DFT results

According to RPBE, an ordered alloy formed by replacing 1 out of every 16 Ru atoms with Os in ruthenium metal (Ru) in P63/mmc (P-6m2 Ru15Os cell, zero net charge, [0001] tensile loading, transverse and shear stresses relaxed) (remark: not checked against measurements; earlier instabilities weren't tested; the pure host has one before its peak; too small to tell from the k-mesh's error) has a change in the ideal tensile strength from the pure host's of -1.3 %.